{"compound": "ScHf₃Sn₂C₂", "space_group": "No. 156", "method": "DFT-r2SCAN", "states at the Fermi level [per eV per atom]": 0.33}
{"compound": "Pd₈Al₂B", "space_group": "No. 12", "method": "DFT-r2SCAN", "states at the Fermi level [per eV per atom]": 0.36}
{"compound": "Ag2CuGaSe4", "space_group": "I-4", "method": "DFT-r2SCAN", "states at the Fermi level [per eV per atom]": 0.84}
{"compound": "Y₂Ag₂Sn", "space_group": "No. 127", "method": "DFT-r2SCAN", "states at the Fermi level [per eV per atom]": 0.50}
{"compound": "SrPtGe", "space_group": "No. 109", "method": "DFT-r2SCAN", "states at the Fermi level [per eV per atom]": 0.37}
{"compound": "Hf2NiP2", "space_group": "P63/mmc", "method": "DFT-r2SCAN", "states at the Fermi level [per eV per atom]": 0.14}
{"compound": "Sr₃Mg₄Ga₄", "space_group": "No. 71", "method": "DFT-r2SCAN", "states at the Fermi level [per eV per atom]": 0.48}
{"compound": "Hf₂SnC", "space_group": "No. 160", "method": "DFT-r2SCAN", "states at the Fermi level [per eV per atom]": 0.32}
{"compound": "Y₄NiAl", "space_group": "No. 216", "method": "DFT-r2SCAN", "states at the Fermi level [per eV per atom]": 1.01}
{"compound": "CaRh₂Ge₂", "space_group": "No. 129", "method": "DFT-r2SCAN", "states at the Fermi level [per eV per atom]": 0.43}
{"compound": "Co₂RuIr", "space_group": "No. 119", "method": "DFT-r2SCAN", "states at the Fermi level [per eV per atom]": 1.14}
{"compound": "SrRhGa", "space_group": "No. 129", "method": "DFT-r2SCAN", "states at the Fermi level [per eV per atom]": 0.21}
{"compound": "LaAu₆", "space_group": "No. 15", "method": "DFT-r2SCAN", "states at the Fermi level [per eV per atom]": 0.35}
{"compound": "La12Co5In", "space_group": "Immm", "method": "DFT-r2SCAN", "states at the Fermi level [per eV per atom]": 0.65}
{"compound": "LaIrPdGe₂", "space_group": "No. 129", "method": "DFT-r2SCAN", "states at the Fermi level [per eV per atom]": 0.38}
{"compound": "BaAgAu₃", "space_group": "No. 63", "method": "DFT-r2SCAN", "states at the Fermi level [per eV per atom]": 0.16}